First-principles data

r²SCAN+rVV10 predicts that Sr2GeSi [Amm2, No. 38] has a density of 4.11 g/cm³, an energy above competing phases of 6 meV/atom, a cohesive energy of 3.84 eV/atom and a states at Fermi level of 0.27 per eV per atom.
r²SCAN predicts that Ba3Y2Zr2Si16N28 [Pm] has a density of 4.43 g/cm³, an energy above competing phases of 37 meV/atom and a cohesive energy of 6.01 eV/atom.